DFT results

HISS run on oxygen vacancy in amorphous In–Ta–O (In:Ta = 5:1), Fermi level at the conduction band edge, relative to ½O2 (remark: a learned potential made the glass; not checked against measurements; single trapped electrons weren't searched, and may be lower in hybrids; some of its traps are shallow in r2SCAN, and may ionise in a larger cell; at some sites another trap is over 1 eV lower) finished: site-to-site standard deviation of the formation energy in charge state 0 = 0.66 eV
hybrid DFT (HSE06) run on interstitial O in amorphous In-Ga oxide (In:Ga = 1:1), Fermi level at the conduction band minimum, against ½O2 (remark: a learned potential made the glass; not checked against measurements, and a related check on crystals missed) finished: site-to-site standard deviation of the formation energy in charge state -2 = 0.37 eV
HSE06 (relaxed in HSE06) run on oxygen vacancy in amorphous Sn–Zn–O (Sn:Zn = 1:1), Fermi level at the conduction band edge, relative to ½O2 (remark: a learned potential made the glass; not checked against measurements; some of its traps are shallow in r2SCAN, and may ionise in a larger cell) finished: site-to-site standard deviation of the formation energy in charge state 0 = 0.50 eV
HSE06 (relaxed in HSE06) run on O vacancy occupied by a single H atom in amorphous In-Sn-Zn-O (In:Sn:Zn = 1:1:1), EF = EC, with ½O2 and ½H2 as reference states (remark: a learned potential made the glass; not checked against measurements) finished: site-to-site standard deviation of the formation energy in charge state +1 = 0.25 eV
DFT (r2SCAN) run on H interstitial in amorphous In-Ga-Sn-Zn-O with atomic ratio In:Ga:Sn:Zn = 2:1:1:2, Fermi level at the conduction band edge, relative to ½H2 (remark: a learned potential made the glass; not checked against measurements; some of its traps are shallow in r2SCAN, and may ionise in a larger cell) finished: site-to-site standard deviation of the formation energy in charge state -1 = 0.44 eV
hybrid DFT (HSE06) run on H interstitial in amorphous Al-Sn-Zn-O (Al:Sn:Zn = 1:2:4), Fermi level at the conduction band edge, relative to ½H2 (remark: a learned potential made the glass; not checked against measurements) finished: site-to-site standard deviation of the formation energy in charge state +1 = 0.32 eV, formation energy standard deviation across sites (charge -1, -1 state restricted to the hydride) = 0.40 eV